DFT results

compound, space group, method, remark, energy of mixing from NaInH2O2 and NaAgH2O2 in the C2 structure [meV/atom]
Ag1 H4 In1 Na2 O4, I4̄2m, LDA, doubtful: it relaxed to a cell whose proportions differ from the given one's by over 8%, 22.88